Within rSCAN, the neutral point defect Si_Mn in Li2MnSiO4 in Fmm2, no. 42 (simulation box of 32 atoms) is found to have a total spin magnetic moment of the cell of 5 μ_B and a largest on-site spin moment of 4.465 μ_B.

Within GGA-PBE, the point defect Ta_Ti (site 2 of 3) in TiSiC2 in P3m1, no. 156 (site fraction 1/9) (remark: doubtful: the moment doesn't fit the electron count, so bands are partly filled on this k-mesh) is found to have a total spin magnetic moment of the cell of 0.750 μ_B and a largest on-site spin moment of 0.089 μ_B.

Within GGA-PBE, the point defect B_Ge in BaHgGeSe4 in Ama2, no. 40 (site fraction 1/4) is found to have a total spin magnetic moment of the cell of 1 μ_B and a largest on-site spin moment of 0.263 μ_B.

Within GGA-PBE, the point defect Bi_S (site 1 of 2) in Mg2SSe in P3m1, no. 156 (site fraction 1/8) (remark: doubtful: the moment doesn't fit the electron count, so bands are partly filled on this k-mesh) is found to have a total spin magnetic moment of the cell of 0.779 μ_B and a largest on-site spin moment of 0.265 μ_B.

The point defect O_C in CrHfCN in Cm, no. 8 (site fraction 1/8) was studied in GGA-PBE (remark: doubtful), where its total spin magnetic moment of the cell equals 0.105 μ_B and its largest on-site spin moment equals 1.946 μ_B.

The point defect Pb_Ag in delafossite AgCrO2 in R-3m, no. 166 (site fraction 1/7) was studied in LDA+U (remark: not the ground state; doubtful: the moment doesn't fit the electron count, so bands are partly filled on this k-mesh), where its total spin magnetic moment of the cell equals 20.36 μ_B and its largest on-site spin moment equals 2.905 μ_B.

The neutral point defect V_S (site 6 of 6) in ScTaS6 in Pm, no. 6 (simulation box of 32 atoms) was studied in LDA (remark: doubtful: the moment doesn't fit the electron count, so bands are partly filled on this k-mesh), where its total spin magnetic moment of the cell equals 1.391 μ_B and its largest on-site spin moment equals 0.255 μ_B.

The neutral point defect H_i in fluorite-type SrCl2 in Fm-3m, no. 225 (simulation box of 24 atoms) was studied in PBE+D3(BJ), where its total spin magnetic moment of the cell equals 1 μ_B and its largest on-site spin moment equals 0.365 μ_B.

The point defect F_O (site 2 of 3) in Li5TaO5 in C2/m, no. 12 (10% F substitution) was studied in LDA (remark: doubtful), where its total spin magnetic moment of the cell equals 0.242 μ_B and its largest on-site spin moment equals 0.087 μ_B.

The point defect Se_P in B2PN in P-4m2, no. 115 (site fraction 1/8) was studied in B3LYP (remark: doubtful), where its total spin magnetic moment of the cell equals 0.000 μ_B and its largest on-site spin moment equals 0.000 μ_B.

Within PBE0, the point defect Bi_Sn in SnSi2CGe2 in P3m1, no. 156 (site fraction 1/4) (remark: doubtful) is found to have a total spin magnetic moment of the cell of 0.500 μ_B and a largest on-site spin moment of 0.034 μ_B.

Within GGA-PBE, the point defect N_O (site 4 of 4) in MgZn3O4 in Pm, no. 6 (12.5% N substitution) (remark: doubtful) is found to have a total spin magnetic moment of the cell of 1 μ_B and a largest on-site spin moment of 0.447 μ_B.